Relaxed structures from a DFT study of S on P's site at the Ga core of the 30° Shockley partial in GaP (F-43m)

They can include metastable forms and reference structures, such as a clean host or a free molecule. Learned potentials proposed many of the starting structures, and made any amorphous part.

The defect in the dipole's cell (Ga288P287S, charge +1), relaxed in r2SCAN:
576
Lattice="20.6184 -18.908 0.9328 19.5518 18.908 -0.8187 0 0 15.4207" pbc="T T T"
P 12.014 9.045 -0.345
Ga 27.62 9.829 -0.275
P 16.532 5.897 -0.176
Ga 25.437 6.673 -0.194
P 18.739 9.033 -0.158
P 25.41 9.029 -0.2
Ga 14.257 9.825 -0.229
Ga 20.967 9.814 -0.151
P 14.282 12.198 -0.206
P 21.069 2.742 -0.066
Ga 16.597 3.54 -0.111
Ga 23.284 3.53 -0.09
P 23.221 5.888 -0.144
Ga 18.764 6.674 -0.144
P 20.969 12.175 -0.118
Ga 16.528 12.969 -0.131
Ga 23.19 12.958 -0.145
P 23.211 15.318 -0.073
Ga 21.178 0.385 0.046
P 16.589 15.333 -0.048
Ga 18.834 16.133 -0.022
P 12.471 -0.442 0.141
Ga 14.626 0.397 0.053
Ga 25.825 -2.747 0.233
Ga 12.493 -2.808 0.278
P 28.166 -6.673 0.39
P 30.421 -3.455 0.394
Ga 10.315 -6.059 0.451
Ga 30.403 -5.845 0.484
P 10.346 -3.745 0.457
P 8.069 -6.738 0.571
Ga 5.864 -2.791 0.688
Ga 32.681 -2.707 0.827
P 5.906 -0.413 0.823
Ga 3.759 0.424 0.928
P 39.635 -0.405 1.054
Ga 37.436 0.405 1.12
P 32.848 -0.356 1.216
P 4.059 2.773 1.156
Ga 6.329 3.542 1.22
P 6.384 5.904 1.319
Ga 33.157 3.62 1.455
P 33.2 5.963 1.48
Ga 8.639 6.66 1.5
P 9.213 -0.603 1.616
P 10.985 2.697 1.625
P 30.95 2.893 1.617
Ga 28.756 6.731 1.613
P 28.743 9.075 1.632
Ga 10.892 9.855 1.558
Ga 13.213 3.53 1.732
P 13.161 5.893 1.657
P 26.558 5.902 1.725
Ga 15.399 6.679 1.736
P 15.383 9.043 1.712
Ga 24.3 9.811 1.737
P 17.723 2.748 1.84
P 24.404 2.747 1.841
Ga 26.61 3.542 1.781
P 19.883 5.889 1.792
Ga 22.107 6.671 1.784
P 22.079 9.029 1.773
Ga 17.621 9.82 1.766
P 17.635 12.183 1.799
P 24.294 12.168 1.765
Ga 19.867 12.968 1.818
P 28.884 -0.392 1.889
Ga 24.533 0.389 1.939
Ga 19.947 3.53 1.85
P 19.916 15.331 1.899
Ga 22.144 16.13 1.882
P 15.65 -0.399 2.033
P 22.323 -0.404 1.973
Ga 11.305 0.373 1.994
Ga 17.861 0.393 1.992
P 18.011 -16.138 2.122
Ga 20.238 -15.34 2.089
P 20.233 -3.543 2.107
Ga 15.777 -2.758 2.133
Ga 22.456 -2.76 2.11
P 20.297 -12.981 2.165
Ga 15.865 -12.174 2.224
Ga 22.529 -12.195 2.175
P 15.868 -9.821 2.246
P 22.55 -9.834 2.203
Ga 24.785 -9.053 2.246
Ga 18.089 -9.04 2.204
P 18.067 -6.683 2.187
P 24.777 -6.69 2.22
Ga 20.29 -5.901 2.172
P 13.572 -3.561 2.222
P 26.971 -3.538 2.2
Ga 29.199 -2.711 2.245
Ga 13.612 -5.92 2.264
Ga 27.012 -5.9 2.291
Ga 9.19 -2.891 2.309
Ga 30.926 0.64 2.25
P 29.278 -9.866 2.392
Ga 11.417 -9.073 2.373
P 11.404 -6.724 2.399
P 31.531 -6.67 2.443
Ga 6.957 -5.962 2.512
Ga 33.781 -5.913 2.647
P 6.974 -3.61 2.562
Ga 7.214 0.39 2.63
P 33.836 -3.548 2.728
Ga 36.102 -2.776 2.821
P 2.728 -0.408 2.859
Ga 0.531 0.406 2.915
P 36.331 -0.416 3.024
Ga 34.144 0.374 3.123
P 7.498 2.709 3.134
P 34.248 2.76 3.328
Ga 32.094 6.728 3.429
Ga 9.779 3.443 3.478
P 9.773 5.834 3.459
P 29.857 6.023 3.543
P 12.014 9.042 3.511
Ga 29.879 3.702 3.556
Ga 12.012 6.661 3.56
Ga 14.256 9.825 3.629
Ga 27.632 9.833 3.579
P 14.349 2.742 3.702
P 27.725 2.758 3.701
Ga 16.587 3.53 3.748
P 16.526 5.891 3.679
P 23.229 5.891 3.709
Ga 18.76 6.672 3.712
Ga 25.445 6.682 3.658
P 18.739 9.033 3.696
P 25.416 9.039 3.654
Ga 20.969 9.817 3.703
P 14.277 12.195 3.653
P 20.979 12.181 3.734
Ga 16.52 12.969 3.729
Ga 23.204 12.968 3.709
Ga 27.795 0.377 3.831
P 21.074 2.744 3.787
Ga 23.287 3.532 3.763
P 16.575 15.332 3.816
P 23.256 15.334 3.778
Ga 18.815 16.131 3.839
P 19.004 -0.401 3.911
P 25.603 -0.405 3.906
Ga 14.474 0.392 3.931
Ga 21.21 0.388 3.892
P 21.332 -16.137 4.011
Ga 23.572 -15.339 4.022
Ga 19.114 -2.758 4.026
P 12.231 -0.418 4.039
Ga 16.905 -15.34 4.067
P 16.963 -12.979 4.134
P 23.641 -12.98 4.106
Ga 19.186 -12.191 4.1
P 19.199 -9.83 4.128
Ga 21.427 -9.047 4.127
P 21.41 -6.688 4.109
Ga 16.954 -5.904 4.117
Ga 23.641 -5.909 4.133
P 16.901 -3.547 4.057
P 23.586 -3.55 4.061
Ga 12.44 -2.772 4.138
Ga 25.813 -2.756 4.093
Ga 25.884 -12.2 4.17
P 25.915 -9.833 4.187
Ga 14.759 -9.047 4.186
P 14.738 -6.694 4.176
P 28.17 -6.669 4.242
P 30.438 -3.447 4.238
P 12.546 -9.84 4.269
Ga 28.158 -9.049 4.293
Ga 10.26 -5.902 4.316
Ga 30.409 -5.838 4.332
P 10.221 -3.511 4.327
P 8.061 -6.721 4.427
Ga 5.935 -2.79 4.537
P 6.183 -0.423 4.632
Ga 32.725 -2.736 4.661
Ga 3.937 0.397 4.749
Ga 31.004 0.628 4.731
P 39.577 -0.408 4.929
Ga 37.381 0.403 4.997
P 4.088 2.76 5.001
P 33.054 -0.413 5.065
Ga 6.347 3.53 5.059
P 6.394 5.898 5.163
Ga 33.182 3.615 5.278
P 33.209 5.96 5.334
Ga 8.643 6.66 5.348
P 30.988 2.872 5.429
Ga 10.892 9.857 5.411
P 10.942 2.672 5.505
P 13.149 5.875 5.517
Ga 28.752 6.738 5.495
P 28.741 9.08 5.497
Ga 13.192 3.506 5.597
Ga 26.602 3.547 5.615
P 19.885 5.888 5.645
P 26.554 5.906 5.581
Ga 15.392 6.667 5.592
Ga 22.108 6.669 5.636
P 15.381 9.033 5.567
P 22.077 9.027 5.627
Ga 17.62 9.814 5.62
Ga 24.298 9.806 5.592
P 17.639 12.177 5.65
P 24.289 12.162 5.625
P 29.063 -0.341 5.731
P 17.728 2.748 5.692
P 24.398 2.747 5.698
Ga 19.951 3.53 5.703
Ga 19.871 12.967 5.669
P 19.924 15.33 5.743
Ga 22.152 16.135 5.722
P 15.671 -0.404 5.83
P 22.302 -0.406 5.846
Ga 17.876 0.392 5.812
Ga 24.503 0.389 5.82
Ga 20.225 -15.339 5.947
P 17.997 -16.139 5.979
P 20.292 -12.979 6.02
Ga 22.524 -12.189 6.032
P 18.065 -6.683 6.048
Ga 20.289 -5.902 6.031
P 13.575 -3.566 6.044
P 20.23 -3.544 5.969
Ga 15.78 -2.762 5.973
Ga 22.451 -2.761 5.969
Ga 11.175 0.364 6.044
Ga 15.869 -12.174 6.076
P 15.87 -9.821 6.105
P 22.55 -9.828 6.058
Ga 18.09 -9.04 6.061
Ga 24.787 -9.047 6.103
P 24.784 -6.682 6.075
Ga 13.616 -5.924 6.104
Ga 27.022 -5.888 6.142
P 26.993 -3.52 6.051
Ga 29.226 -2.678 6.081
P 29.28 -9.866 6.244
Ga 11.418 -9.077 6.196
P 11.407 -6.729 6.192
P 31.529 -6.668 6.297
Ga 6.951 -5.973 6.379
Ga 9.157 -2.888 6.376
Ga 33.779 -5.915 6.51
P 6.949 -3.626 6.456
P 33.829 -3.549 6.601
Ga 36.09 -2.769 6.686
P 2.761 -0.401 6.651
Ga 0.559 0.406 6.723
Ga 7.081 0.408 6.684
P 36.271 -0.404 6.921
Ga 34.07 0.427 7.028
P 7.461 2.737 7.011
P 9.155 -0.596 7.062
P 34.238 2.788 7.191
Ga 9.756 3.463 7.347
P 9.765 5.847 7.316
Ga 32.089 6.728 7.28
Ga 29.889 3.593 7.385
P 29.875 5.949 7.39
Ga 12.009 6.664 7.416
P 12.014 9.044 7.365
Ga 27.62 9.828 7.437
P 27.708 2.775 7.546
P 16.532 5.897 7.534
Ga 25.438 6.672 7.516
P 25.41 9.029 7.511
Ga 14.259 9.819 7.484
P 14.287 12.189 7.505
Ga 27.877 0.426 7.621
P 14.372 2.742 7.555
P 21.069 2.742 7.645
Ga 16.597 3.54 7.599
Ga 23.285 3.53 7.621
P 23.222 5.888 7.567
Ga 18.764 6.674 7.566
P 18.739 9.033 7.552
Ga 20.967 9.814 7.559
P 20.969 12.175 7.591
Ga 16.531 12.965 7.58
Ga 23.19 12.958 7.565
P 23.211 15.318 7.637
P 25.669 -0.393 7.734
P 16.596 15.329 7.659
Ga 18.839 16.132 7.689
P 18.965 -0.399 7.774
Ga 14.626 0.397 7.763
Ga 21.18 0.385 7.757
P 21.339 -16.138 7.856
Ga 16.906 -15.338 7.925
Ga 23.581 -15.342 7.865
P 16.884 -3.543 7.915
P 23.596 -3.543 7.914
Ga 19.101 -2.756 7.883
Ga 25.824 -2.747 7.939
P 12.471 -0.442 7.851
P 16.963 -12.978 7.991
P 23.644 -12.982 7.952
Ga 19.186 -12.191 7.957
Ga 25.889 -12.21 8.018
P 19.203 -9.83 7.984
P 25.916 -9.84 8.04
Ga 14.748 -9.046 8.041
Ga 21.43 -9.046 7.983
P 14.723 -6.689 8.034
P 21.416 -6.686 7.964
Ga 16.942 -5.902 7.974
Ga 23.647 -5.903 7.987
Ga 12.493 -2.808 7.988
P 12.527 -9.825 8.125
Ga 28.158 -9.053 8.146
P 28.166 -6.673 8.098
P 30.421 -3.453 8.093
Ga 10.315 -6.059 8.162
Ga 30.404 -5.843 8.186
P 10.346 -3.745 8.167
P 8.069 -6.739 8.282
Ga 5.864 -2.791 8.398
Ga 32.686 -2.721 8.514
P 5.906 -0.413 8.533
Ga 3.759 0.425 8.638
P 39.64 -0.407 8.772
Ga 37.441 0.4 8.821
P 32.87 -0.369 8.926
P 4.059 2.773 8.865
Ga 6.33 3.542 8.93
P 6.385 5.905 9.029
Ga 33.163 3.606 9.147
P 33.202 5.952 9.19
Ga 8.639 6.66 9.21
P 9.213 -0.603 9.326
P 10.985 2.696 9.335
P 30.955 2.885 9.325
Ga 28.757 6.727 9.325
P 28.743 9.072 9.344
Ga 10.893 9.854 9.268
Ga 13.213 3.529 9.443
P 13.161 5.892 9.368
P 26.559 5.901 9.436
Ga 15.4 6.676 9.447
P 15.385 9.04 9.425
Ga 24.299 9.811 9.447
Ga 26.613 3.541 9.49
P 19.883 5.888 9.502
Ga 22.107 6.67 9.494
P 22.079 9.029 9.483
Ga 17.622 9.817 9.477
P 17.638 12.18 9.51
P 24.294 12.168 9.475
Ga 19.87 12.967 9.53
P 28.893 -0.385 9.6
P 17.723 2.747 9.551
P 24.406 2.747 9.553
Ga 19.946 3.53 9.56
P 19.92 15.329 9.61
Ga 22.147 16.13 9.593
P 15.649 -0.4 9.744
P 22.325 -0.403 9.686
Ga 11.305 0.373 9.705
Ga 17.86 0.392 9.702
Ga 24.537 0.389 9.651
P 18.011 -16.142 9.829
Ga 20.237 -15.341 9.799
P 20.233 -3.543 9.818
Ga 15.777 -2.758 9.844
Ga 22.457 -2.76 9.821
P 20.297 -12.982 9.874
Ga 15.865 -12.179 9.931
Ga 22.529 -12.196 9.885
P 22.55 -9.834 9.913
Ga 18.089 -9.042 9.913
P 18.067 -6.685 9.898
P 24.778 -6.689 9.931
Ga 20.29 -5.901 9.882
P 13.572 -3.561 9.933
P 26.972 -3.536 9.91
Ga 29.197 -2.706 9.935
Ga 30.954 0.622 9.917
P 15.868 -9.825 9.956
Ga 24.786 -9.053 9.956
Ga 13.612 -5.92 9.974
Ga 27.014 -5.899 9.998
Ga 9.19 -2.891 10.019
P 29.279 -9.865 10.102
Ga 11.417 -9.074 10.082
P 11.404 -6.725 10.11
P 31.532 -6.669 10.15
Ga 6.957 -5.961 10.223
P 6.974 -3.609 10.272
Ga 7.214 0.39 10.34
Ga 33.786 -5.928 10.356
P 33.851 -3.55 10.421
Ga 36.121 -2.789 10.531
P 2.732 -0.408 10.571
Ga 0.538 0.406 10.626
P 36.344 -0.427 10.747
Ga 34.177 0.39 10.758
P 7.499 2.709 10.844
P 34.244 2.753 11.043
Ga 32.096 6.724 11.135
Ga 9.779 3.443 11.188
P 9.774 5.834 11.169
P 12.014 9.042 11.221
Ga 29.886 3.693 11.267
P 29.86 6.014 11.255
Ga 12.012 6.66 11.271
Ga 14.257 9.823 11.341
Ga 27.631 9.834 11.288
P 14.349 2.742 11.412
P 27.728 2.757 11.413
P 16.527 5.889 11.391
P 23.228 5.891 11.42
Ga 18.76 6.671 11.422
Ga 25.444 6.682 11.368
P 18.74 9.032 11.407
P 25.416 9.039 11.364
Ga 20.969 9.816 11.414
P 14.279 12.195 11.366
P 20.98 12.18 11.446
Ga 16.525 12.963 11.441
Ga 23.205 12.968 11.42
Ga 27.802 0.376 11.546
P 21.074 2.744 11.497
Ga 16.587 3.529 11.459
Ga 23.287 3.532 11.473
P 16.581 15.327 11.529
P 23.257 15.334 11.49
P 19.003 -0.401 11.621
P 25.611 -0.405 11.62
Ga 14.473 0.391 11.642
Ga 21.209 0.388 11.603
Ga 18.822 16.129 11.55
P 21.334 -16.136 11.72
Ga 23.575 -15.338 11.732
Ga 19.114 -2.758 11.737
P 12.23 -0.418 11.749
Ga 16.912 -15.346 11.774
P 16.96 -12.984 11.843
P 23.642 -12.979 11.816
Ga 19.186 -12.194 11.81
P 19.198 -9.832 11.838
Ga 21.427 -9.048 11.837
P 21.411 -6.688 11.819
Ga 16.953 -5.905 11.827
Ga 23.642 -5.908 11.843
P 16.901 -3.548 11.767
P 23.588 -3.549 11.772
Ga 12.439 -2.772 11.848
Ga 25.815 -2.756 11.805
Ga 25.885 -12.199 11.88
P 25.916 -9.831 11.898
Ga 14.759 -9.049 11.894
P 14.738 -6.696 11.886
P 30.426 -3.441 11.948
P 12.546 -9.844 11.978
Ga 28.16 -9.048 12.003
P 28.171 -6.666 11.953
Ga 10.26 -5.902 12.026
Ga 30.413 -5.848 12.043
P 10.221 -3.511 12.037
P 8.061 -6.721 12.137
Ga 5.937 -2.79 12.247
P 6.186 -0.423 12.343
Ga 32.718 -2.842 12.355
Ga 30.98 0.638 12.394
Ga 3.941 0.398 12.46
P 39.58 -0.408 12.641
Ga 37.392 0.415 12.709
P 4.09 2.76 12.711
S 33.095 -0.422 12.775
Ga 6.348 3.531 12.77
P 6.394 5.898 12.873
Ga 33.18 3.621 12.989
P 33.209 5.961 13.044
Ga 8.644 6.66 13.058
Ga 10.893 9.856 13.122
P 10.942 2.672 13.215
P 30.996 2.861 13.152
P 13.149 5.875 13.228
Ga 28.751 6.738 13.203
P 28.741 9.08 13.206
Ga 13.193 3.506 13.308
Ga 26.601 3.546 13.327
P 26.554 5.906 13.29
Ga 15.392 6.667 13.303
Ga 22.108 6.669 13.347
P 15.382 9.034 13.278
P 22.078 9.027 13.338
Ga 17.621 9.813 13.331
Ga 24.298 9.807 13.303
P 24.289 12.162 13.336
P 17.728 2.748 13.402
P 24.397 2.747 13.407
Ga 19.95 3.53 13.413
P 19.885 5.888 13.356
P 17.64 12.176 13.363
Ga 19.872 12.966 13.38
Ga 22.154 16.135 13.433
P 15.671 -0.405 13.54
P 29.081 -0.348 13.452
Ga 17.875 0.392 13.523
Ga 24.502 0.389 13.532
P 19.926 15.329 13.455
P 22.301 -0.406 13.555
P 18.002 -16.132 13.691
Ga 20.233 -15.336 13.657
P 20.293 -12.977 13.731
Ga 22.526 -12.187 13.742
Ga 20.289 -5.903 13.741
P 20.23 -3.545 13.679
Ga 15.779 -2.762 13.683
Ga 22.452 -2.762 13.68
Ga 15.872 -12.174 13.786
P 15.869 -9.821 13.815
P 22.551 -9.827 13.768
Ga 18.09 -9.041 13.771
Ga 24.788 -9.046 13.814
P 18.065 -6.684 13.758
P 24.785 -6.681 13.786
Ga 13.616 -5.924 13.814
P 13.575 -3.566 13.754
P 26.994 -3.52 13.763
Ga 29.229 -2.686 13.813
Ga 11.175 0.364 13.754
Ga 11.417 -9.077 13.905
P 11.407 -6.73 13.901
Ga 27.023 -5.888 13.856
P 29.28 -9.865 13.955
P 31.528 -6.667 14.011
Ga 6.951 -5.973 14.089
Ga 9.157 -2.888 14.087
Ga 33.776 -5.913 14.218
P 6.95 -3.625 14.167
P 33.824 -3.529 14.321
Ga 36.095 -2.77 14.395
P 2.763 -0.401 14.36
Ga 0.563 0.407 14.434
Ga 7.082 0.409 14.395
P 36.264 -0.402 14.619
P 7.461 2.738 14.722
P 9.155 -0.596 14.773
Ga 34.101 0.472 14.837
P 34.24 2.817 14.908
P 9.765 5.847 15.027
Ga 32.086 6.732 14.992
Ga 9.756 3.464 15.057
Ga 29.884 3.596 15.106
P 29.873 5.951 15.097
Ga 12.009 6.665 15.126
Ga 27.878 0.425 15.341
P 14.372 2.742 15.265
P 27.706 2.774 15.256
P 25.668 -0.393 15.441
P 18.965 -0.399 15.484
P 21.342 -16.137 15.567
Ga 16.918 -15.329 15.639
Ga 23.583 -15.342 15.576
P 16.884 -3.543 15.624
P 23.596 -3.543 15.624
Ga 19.101 -2.756 15.593
P 16.964 -12.971 15.702
P 23.644 -12.981 15.663
Ga 19.189 -12.188 15.669
Ga 25.89 -12.21 15.728
P 19.203 -9.828 15.694
Ga 21.431 -9.045 15.694
P 14.723 -6.689 15.743
P 21.416 -6.685 15.674
Ga 16.942 -5.901 15.684
Ga 23.647 -5.903 15.698
P 12.526 -9.822 15.833
P 25.916 -9.84 15.751
Ga 14.748 -9.046 15.751
Ga 28.158 -9.054 15.858
